Relaxed structures from a DFT study of NiAl (Pm-3m); in shear on (110) along [1-10]

They can include metastable forms, forms that only their symmetry keeps from distorting, and reference structures, such as a clean host or a free molecule. Many lattices were held, and may come from another functional.

The crystal (NiAl), relaxed in r2SCAN with its shear strain held at 1.4% and its other strains free:
{"group": "Pmmm", "cell": {"a": 2.841, "b": 2.86, "c": 2.881}, "sites": [["Al", "1h", 0.5, 0.5, 0.5], ["Ni", "1a", 0, 0, 0]]}

The crystal (NiAl), relaxed in r2SCAN with its shear strain held at 3.5% and its other strains free:
{"group": "P2/m", "cell": {"a": 2.815, "b": 2.853, "c": 2.915, "beta": 90.02}, "sites": [["Al", "1h", 0.5, 0.5, 0.5], ["Ni", "1a", 0, 0, 0]]}

The crystal (NiAl), relaxed in r2SCAN with its shear strain held at 7% and its other strains free:
{"group": "P2/m", "cell": {"a": 2.776, "b": 2.837, "c": 2.976, "beta": 90.08}, "sites": [["Al", "1h", 0.5, 0.5, 0.5], ["Ni", "1a", 0, 0, 0]]}

The crystal (NiAl), relaxed in r2SCAN with its shear strain held at 10.5% and its other strains free:
{"group": "P2/m", "cell": {"a": 2.741, "b": 2.816, "c": 3.041, "beta": 90.17}, "sites": [["Al", "1h", 0.5, 0.5, 0.5], ["Ni", "1a", 0, 0, 0]]}

The crystal (NiAl), relaxed in r2SCAN with its shear strain held at 14% and its other strains free:
{"group": "P2/m", "cell": {"a": 2.708, "b": 2.792, "c": 3.109, "beta": 90.28}, "sites": [["Al", "1h", 0.5, 0.5, 0.5], ["Ni", "1a", 0, 0, 0]]}

The crystal (NiAl), relaxed in r2SCAN with its shear strain held at 17.5% and its other strains free:
{"group": "P2/m", "cell": {"a": 2.678, "b": 2.767, "c": 3.179, "beta": 90.42}, "sites": [["Al", "1h", 0.5, 0.5, 0.5], ["Ni", "1a", 0, 0, 0]]}

The crystal (NiAl), relaxed in r2SCAN with its shear strain held at 21% and its other strains free:
{"group": "P2/m", "cell": {"a": 2.65, "b": 2.74, "c": 3.25, "beta": 90.6}, "sites": [["Al", "1h", 0.5, 0.5, 0.5], ["Ni", "1a", 0, 0, 0]]}

The crystal (NiAl), relaxed in r2SCAN with its shear strain held at 24.5% and its other strains free:
{"group": "P2/m", "cell": {"a": 2.622, "b": 2.714, "c": 3.323, "beta": 90.84}, "sites": [["Al", "1h", 0.5, 0.5, 0.5], ["Ni", "1a", 0, 0, 0]]}

The crystal (NiAl), relaxed in r2SCAN with its shear strain held at 28% and its other strains free:
{"group": "P2/m", "cell": {"a": 2.596, "b": 2.687, "c": 3.396, "beta": 91.13}, "sites": [["Al", "1h", 0.5, 0.5, 0.5], ["Ni", "1a", 0, 0, 0]]}

The crystal (NiAl), relaxed in r2SCAN with its shear strain held at 31.5% and its other strains free:
{"group": "P2/m", "cell": {"a": 2.571, "b": 2.661, "c": 3.471, "beta": 91.49}, "sites": [["Al", "1h", 0.5, 0.5, 0.5], ["Ni", "1a", 0, 0, 0]]}

The crystal (NiAl), relaxed in r2SCAN with its shear strain held at 35% and its other strains free:
{"group": "P2/m", "cell": {"a": 2.548, "b": 2.637, "c": 3.545, "beta": 92.04}, "sites": [["Al", "1h", 0.5, 0.5, 0.5], ["Ni", "1a", 0, 0, 0]]}

The crystal (NiAl), relaxed in r2SCAN with its shear strain held at 38.5% and its other strains free:
{"group": "P2/m", "cell": {"a": 2.526, "b": 2.616, "c": 3.618, "beta": 92.85}, "sites": [["Al", "1h", 0.5, 0.5, 0.5], ["Ni", "1a", 0, 0, 0]]}

The crystal (NiAl), relaxed in r2SCAN with its shear strain held at 42% and its other strains free:
{"group": "P2/m", "cell": {"a": 2.506, "b": 2.601, "c": 3.689, "beta": 94.04}, "sites": [["Al", "1h", 0.5, 0.5, 0.5], ["Ni", "1a", 0, 0, 0]]}

The crystal (NiAl), relaxed in r2SCAN with its shear strain held at 45.5% and its other strains free:
{"group": "P2/m", "cell": {"a": 2.491, "b": 2.591, "c": 3.758, "beta": 95.57}, "sites": [["Al", "1h", 0.5, 0.5, 0.5], ["Ni", "1a", 0, 0, 0]]}

The crystal (NiAl), relaxed in r2SCAN with its shear strain held at 49% and its other strains free:
{"group": "P2/m", "cell": {"a": 2.483, "b": 2.583, "c": 3.828, "beta": 97.48}, "sites": [["Al", "1h", 0.5, 0.5, 0.5], ["Ni", "1a", 0, 0, 0]]}

The crystal (NiAl), relaxed in r2SCAN with its shear strain held at 52.5% and its other strains free:
{"group": "P2/m", "cell": {"a": 2.48, "b": 2.579, "c": 3.898, "beta": 99.59}, "sites": [["Al", "1h", 0.5, 0.5, 0.5], ["Ni", "1a", 0, 0, 0]]}

The crystal (NiAl), relaxed in r2SCAN with its shear strain held at 59.5% and its other strains free:
{"group": "P2/m", "cell": {"a": 2.496, "b": 2.576, "c": 4.042, "beta": 104.15}, "sites": [["Al", "1h", 0.5, 0.5, 0.5], ["Ni", "1a", 0, 0, 0]]}

The crystal (NiAl), relaxed in r2SCAN with its shear strain held at 56% and its other strains free:
{"group": "P2/m", "cell": {"a": 2.484, "b": 2.576, "c": 3.969, "beta": 101.81}, "sites": [["Al", "1h", 0.5, 0.5, 0.5], ["Ni", "1a", 0, 0, 0]]}

The crystal (NiAl), relaxed in r2SCAN with its shear strain held at 57.75% and its other strains free:
{"group": "P2/m", "cell": {"a": 2.489, "b": 2.576, "c": 4.005, "beta": 102.98}, "sites": [["Al", "1h", 0.5, 0.5, 0.5], ["Ni", "1a", 0, 0, 0]]}

The crystal (NiAl), relaxed in PBEsol with its shear strain held at 1.4% and its other strains free:
{"group": "Pmmm", "cell": {"a": 2.844, "b": 2.864, "c": 2.885}, "sites": [["Al", "1h", 0.5, 0.5, 0.5], ["Ni", "1a", 0, 0, 0]]}

The crystal (NiAl), relaxed in PBEsol with its shear strain held at 3.5% and its other strains free:
{"group": "P2/m", "cell": {"a": 2.818, "b": 2.858, "c": 2.918, "beta": 90.02}, "sites": [["Al", "1h", 0.5, 0.5, 0.5], ["Ni", "1a", 0, 0, 0]]}

The crystal (NiAl), relaxed in PBEsol with its shear strain held at 7% and its other strains free:
{"group": "P2/m", "cell": {"a": 2.778, "b": 2.842, "c": 2.979, "beta": 90.08}, "sites": [["Al", "1h", 0.5, 0.5, 0.5], ["Ni", "1a", 0, 0, 0]]}

The crystal (NiAl), relaxed in PBEsol with its shear strain held at 10.5% and its other strains free:
{"group": "P2/m", "cell": {"a": 2.744, "b": 2.819, "c": 3.045, "beta": 90.17}, "sites": [["Al", "1h", 0.5, 0.5, 0.5], ["Ni", "1a", 0, 0, 0]]}

The crystal (NiAl), relaxed in PBEsol with its shear strain held at 14% and its other strains free:
{"group": "P2/m", "cell": {"a": 2.712, "b": 2.794, "c": 3.113, "beta": 90.28}, "sites": [["Al", "1h", 0.5, 0.5, 0.5], ["Ni", "1a", 0, 0, 0]]}

The crystal (NiAl), relaxed in PBEsol with its shear strain held at 17.5% and its other strains free:
{"group": "P2/m", "cell": {"a": 2.681, "b": 2.769, "c": 3.182, "beta": 90.44}, "sites": [["Al", "1h", 0.5, 0.5, 0.5], ["Ni", "1a", 0, 0, 0]]}

The crystal (NiAl), relaxed in PBEsol with its shear strain held at 21% and its other strains free:
{"group": "P2/m", "cell": {"a": 2.652, "b": 2.744, "c": 3.253, "beta": 90.63}, "sites": [["Al", "1h", 0.5, 0.5, 0.5], ["Ni", "1a", 0, 0, 0]]}

The crystal (NiAl), relaxed in PBEsol with its shear strain held at 24.5% and its other strains free:
{"group": "P2/m", "cell": {"a": 2.623, "b": 2.719, "c": 3.325, "beta": 90.88}, "sites": [["Al", "1h", 0.5, 0.5, 0.5], ["Ni", "1a", 0, 0, 0]]}

The crystal (NiAl), relaxed in PBEsol with its shear strain held at 28% and its other strains free:
{"group": "P2/m", "cell": {"a": 2.598, "b": 2.693, "c": 3.398, "beta": 91.21}, "sites": [["Al", "1h", 0.5, 0.5, 0.5], ["Ni", "1a", 0, 0, 0]]}

The crystal (NiAl), relaxed in PBEsol with its shear strain held at 31.5% and its other strains free:
{"group": "P2/m", "cell": {"a": 2.573, "b": 2.667, "c": 3.472, "beta": 91.61}, "sites": [["Al", "1h", 0.5, 0.5, 0.5], ["Ni", "1a", 0, 0, 0]]}

The crystal (NiAl), relaxed in PBEsol with its shear strain held at 35% and its other strains free:
{"group": "P2/m", "cell": {"a": 2.548, "b": 2.644, "c": 3.545, "beta": 92.21}, "sites": [["Al", "1h", 0.5, 0.5, 0.5], ["Ni", "1a", 0, 0, 0]]}

The crystal (NiAl), relaxed in PBEsol with its shear strain held at 38.5% and its other strains free:
{"group": "P2/m", "cell": {"a": 2.527, "b": 2.623, "c": 3.618, "beta": 93.06}, "sites": [["Al", "1h", 0.5, 0.5, 0.5], ["Ni", "1a", 0, 0, 0]]}

The crystal (NiAl), relaxed in PBEsol with its shear strain held at 42% and its other strains free:
{"group": "P2/m", "cell": {"a": 2.507, "b": 2.609, "c": 3.688, "beta": 94.28}, "sites": [["Al", "1h", 0.5, 0.5, 0.5], ["Ni", "1a", 0, 0, 0]]}

The crystal (NiAl), relaxed in PBEsol with its shear strain held at 45.5% and its other strains free:
{"group": "P2/m", "cell": {"a": 2.494, "b": 2.597, "c": 3.759, "beta": 95.94}, "sites": [["Al", "1h", 0.5, 0.5, 0.5], ["Ni", "1a", 0, 0, 0]]}

The crystal (NiAl), relaxed in PBEsol with its shear strain held at 49% and its other strains free:
{"group": "P2/m", "cell": {"a": 2.486, "b": 2.59, "c": 3.828, "beta": 97.89}, "sites": [["Al", "1h", 0.5, 0.5, 0.5], ["Ni", "1a", 0, 0, 0]]}

The crystal (NiAl), relaxed in PBEsol with its shear strain held at 52.5% and its other strains free:
{"group": "P2/m", "cell": {"a": 2.486, "b": 2.585, "c": 3.9, "beta": 99.99}, "sites": [["Al", "1h", 0.5, 0.5, 0.5], ["Ni", "1a", 0, 0, 0]]}

The crystal (NiAl), relaxed in PBEsol with its shear strain held at 56% and its other strains free:
{"group": "P2/m", "cell": {"a": 2.491, "b": 2.583, "c": 3.97, "beta": 102.31}, "sites": [["Al", "1h", 0.5, 0.5, 0.5], ["Ni", "1a", 0, 0, 0]]}

The crystal (NiAl), relaxed in PBEsol with its shear strain held at 59.5% and its other strains free:
{"group": "P2/m", "cell": {"a": 2.503, "b": 2.582, "c": 4.044, "beta": 104.61}, "sites": [["Al", "1h", 0.5, 0.5, 0.5], ["Ni", "1a", 0, 0, 0]]}

The crystal (NiAl), relaxed in PBEsol with its shear strain held at 54.18% and its other strains free:
{"group": "P2/m", "cell": {"a": 2.487, "b": 2.583, "c": 3.933, "beta": 101.08}, "sites": [["Al", "1h", 0.5, 0.5, 0.5], ["Ni", "1a", 0, 0, 0]]}

The crystal (NiAl), relaxed in RPBE with its shear strain held at 1.4% and its other strains free:
{"group": "Pmmm", "cell": {"a": 2.896, "b": 2.916, "c": 2.937}, "sites": [["Al", "1h", 0.5, 0.5, 0.5], ["Ni", "1a", 0, 0, 0]]}

The crystal (NiAl), relaxed in RPBE with its shear strain held at 3.5% and its other strains free:
{"group": "P2/m", "cell": {"a": 2.869, "b": 2.91, "c": 2.971, "beta": 90.02}, "sites": [["Al", "1h", 0.5, 0.5, 0.5], ["Ni", "1a", 0, 0, 0]]}

The crystal (NiAl), relaxed in RPBE with its shear strain held at 7% and its other strains free:
{"group": "P2/m", "cell": {"a": 2.829, "b": 2.893, "c": 3.033, "beta": 90.08}, "sites": [["Al", "1h", 0.5, 0.5, 0.5], ["Ni", "1a", 0, 0, 0]]}

The crystal (NiAl), relaxed in RPBE with its shear strain held at 10.5% and its other strains free:
{"group": "P2/m", "cell": {"a": 2.794, "b": 2.87, "c": 3.1, "beta": 90.16}, "sites": [["Al", "1h", 0.5, 0.5, 0.5], ["Ni", "1a", 0, 0, 0]]}

The crystal (NiAl), relaxed in RPBE with its shear strain held at 14% and its other strains free:
{"group": "P2/m", "cell": {"a": 2.761, "b": 2.845, "c": 3.169, "beta": 90.28}, "sites": [["Al", "1h", 0.5, 0.5, 0.5], ["Ni", "1a", 0, 0, 0]]}

The crystal (NiAl), relaxed in RPBE with its shear strain held at 17.5% and its other strains free:
{"group": "P2/m", "cell": {"a": 2.73, "b": 2.819, "c": 3.241, "beta": 90.43}, "sites": [["Al", "1h", 0.5, 0.5, 0.5], ["Ni", "1a", 0, 0, 0]]}

The crystal (NiAl), relaxed in RPBE with its shear strain held at 21% and its other strains free:
{"group": "P2/m", "cell": {"a": 2.701, "b": 2.793, "c": 3.313, "beta": 90.61}, "sites": [["Al", "1h", 0.5, 0.5, 0.5], ["Ni", "1a", 0, 0, 0]]}

The crystal (NiAl), relaxed in RPBE with its shear strain held at 24.5% and its other strains free:
{"group": "P2/m", "cell": {"a": 2.672, "b": 2.768, "c": 3.386, "beta": 90.86}, "sites": [["Al", "1h", 0.5, 0.5, 0.5], ["Ni", "1a", 0, 0, 0]]}

The crystal (NiAl), relaxed in RPBE with its shear strain held at 28% and its other strains free:
{"group": "P2/m", "cell": {"a": 2.646, "b": 2.741, "c": 3.461, "beta": 91.2}, "sites": [["Al", "1h", 0.5, 0.5, 0.5], ["Ni", "1a", 0, 0, 0]]}

The crystal (NiAl), relaxed in RPBE with its shear strain held at 31.5% and its other strains free:
{"group": "P2/m", "cell": {"a": 2.62, "b": 2.716, "c": 3.536, "beta": 91.61}, "sites": [["Al", "1h", 0.5, 0.5, 0.5], ["Ni", "1a", 0, 0, 0]]}

The crystal (NiAl), relaxed in RPBE with its shear strain held at 35% and its other strains free:
{"group": "P2/m", "cell": {"a": 2.596, "b": 2.693, "c": 3.611, "beta": 92.22}, "sites": [["Al", "1h", 0.5, 0.5, 0.5], ["Ni", "1a", 0, 0, 0]]}

The crystal (NiAl), relaxed in RPBE with its shear strain held at 38.5% and its other strains free:
{"group": "P2/m", "cell": {"a": 2.574, "b": 2.673, "c": 3.685, "beta": 93.08}, "sites": [["Al", "1h", 0.5, 0.5, 0.5], ["Ni", "1a", 0, 0, 0]]}

The crystal (NiAl), relaxed in RPBE with its shear strain held at 42% and its other strains free:
{"group": "P2/m", "cell": {"a": 2.555, "b": 2.658, "c": 3.757, "beta": 94.34}, "sites": [["Al", "1h", 0.5, 0.5, 0.5], ["Ni", "1a", 0, 0, 0]]}

The crystal (NiAl), relaxed in RPBE with its shear strain held at 45.5% and its other strains free:
{"group": "P2/m", "cell": {"a": 2.543, "b": 2.646, "c": 3.829, "beta": 96.01}, "sites": [["Al", "1h", 0.5, 0.5, 0.5], ["Ni", "1a", 0, 0, 0]]}

The crystal (NiAl), relaxed in RPBE with its shear strain held at 49% and its other strains free:
{"group": "P2/m", "cell": {"a": 2.536, "b": 2.639, "c": 3.901, "beta": 97.95}, "sites": [["Al", "1h", 0.5, 0.5, 0.5], ["Ni", "1a", 0, 0, 0]]}

The crystal (NiAl), relaxed in RPBE with its shear strain held at 56% and its other strains free:
{"group": "P2/m", "cell": {"a": 2.544, "b": 2.631, "c": 4.048, "beta": 102.46}, "sites": [["Al", "1h", 0.5, 0.5, 0.5], ["Ni", "1a", 0, 0, 0]]}

The crystal (NiAl), relaxed in RPBE with its shear strain held at 59.5% and its other strains free:
{"group": "P2/m", "cell": {"a": 2.559, "b": 2.631, "c": 4.123, "beta": 104.85}, "sites": [["Al", "1h", 0.5, 0.5, 0.5], ["Ni", "1a", 0, 0, 0]]}

The crystal (NiAl), relaxed in RPBE with its shear strain held at 52.5% and its other strains free:
{"group": "P2/m", "cell": {"a": 2.536, "b": 2.634, "c": 3.974, "beta": 100.12}, "sites": [["Al", "1h", 0.5, 0.5, 0.5], ["Ni", "1a", 0, 0, 0]]}
